Simulation summary

triclinic BrNpO8P2 (space group P-1) | r2SCAN | density-of-states mass of conduction electrons: 3.6 m0 | effective conduction band density of states (300 K): 1.7e+20 cm⁻³ | energy separation to the next conduction band of the same spin: 0.06 eV | separation between Ec↑ and Ec↓: 0.72 eV | hole eff. mass: 7.9 m0 | valence-band density-of-states effective mass: 6.6 m0
orthorhombic Ga2Se3 (space group Imm2) | r²SCAN+rVV10 | density-of-states mass of conduction electrons: 0.17 m0 | effective conduction band density of states (300 K): 1.7e+18 cm⁻³ | spacing of the two lowest CBs: 1.30 eV | hole eff. mass: 0.82 m0 | valence-band density-of-states effective mass: 1.4 m0 | hole effective density of states (Nv) at 300 K: 4.1e+19 cm⁻³